{"compound": "bare (001) face of TiSi2 in the C54 structure versus a-SiO2 with an areal OH density of 4.1 nm⁻²", "system": "initial uptake of tricarbonyl(trimethylenemethane)ruthenium after the inhibitor acetylacetone (enol) (100 Pa; a full layer wherever it stays), partial pressure of the precursor: 10 Pa", "method": "transition-state theory on r²SCAN+rVV10 (no better than guessing on published processes)", "remark": "this method missed its lab check on sticking probabilities; first steps on ideal surfaces, not a film's selectivity; one patch of a glass that a learned potential made; the limits are for a further step that takes 1 s or no time; the reference surface relaxed to a lower form; the slab has a lower form; this approach missed its lab check on selectivity; uptake on TiSi2(001) is rough", "lower limit of log10 of the uptake rate on TiSi2(001) over that on SiO2 at 150 °C": -24.7, "lower limit of log10 of the uptake rate on TiSi2(001) over that on SiO2 at 250 °C": -20.1, "lower limit of log10 of the uptake rate on TiSi2(001) over that on SiO2 at 350 °C": -17.0, "log10(r_TiSi2(001)/r_SiO2) upper bound (150 °C)": -18.8, "log10(r_TiSi2(001)/r_SiO2) upper bound (250 °C)": -13.9, "log10(r_TiSi2(001)/r_SiO2) upper bound (350 °C)": -9.7}